RPA+rSE@PBEsol//r2SCAN+rVV10 predicts that acetic acid adsorbed on α-cristobalite SiO2(101) with 4.9 single silanols per nm² (molecularly adsorbed at 0.61 per nm²) (remark: the same calculation in CCSD(T)-corrected RPA+rSE missed its lab check) has an adsorption energy E_ads (negative = exothermic) of -0.86 eV.